[RPBE//rev-vdW-DF2] CCCHO* → CHCC* + O* on Mo(111) (remark: not checked against measurements): reaction energy relative to isolated adsorbed species, without coadsorbate interactions = -0.79 eV
[rev-vdW-DF2] reaction Ru(EtCp)* → Ru(cyclo[C(CHCH3)CHCHCHCH])* + H* on Ru(10-11) (remark: this method puts whole depositions too far uphill): reaction energy relative to isolated adsorbed species, without coadsorbate interactions = -0.47 eV